Simulation summary

With DFT (PBE), we obtain for GaAlAsSb in P3m1, #156 (+0.5% uniaxial strain along [1-100]) a total energy per atom referenced to zero strain of 0.103 meV per atom and a tension-positive uniaxial stress of 0.325 GPa.